DFT results

r2SCAN meta-GGA run on 4H-SiC in P63mc, B on Si's site next to Cl on C's site, 4H polytype, charge +1, C1 symmetry, atom: the defect's B, with 3 C as neighbours finished: single-atom (Einstein) wavenumber (stiffest axis, with all other atoms held) = 743 cm-1, single-atom (Einstein) wavenumber (middle axis, with all other atoms held) = 727 cm-1, single-atom (Einstein) wavenumber (softest axis, with all other atoms held) = 561 cm-1